Computed values

the extrinsic stacking fault on (1 1 1) with displacement vector 1/6[1 1 -2] on each of two planes in fcc Ir; r²SCAN (remark: not checked against measurements); stacking fault energy 0.409 J/m²
complex stacking fault on (1 1 1) with displacement vector 1/6[1 1 -2] in L12 Al3Li; GGA-PBEsol (remark: not checked against measurements); stacking fault energy 0.239 J/m²
extrinsic stacking fault on (1 1 1) with displacement vector 1/6[1 1 -2] on each of two planes in fcc Rh; RPBE (remark: not checked against measurements); stacking fault energy 0.186 J/m²
the I2 stacking fault on (0 0 0 1) with displacement vector 1/3[1 0 -1 0] in hcp Ru; r²SCAN (remark: not checked against measurements); stacking fault energy 0.675 J/m²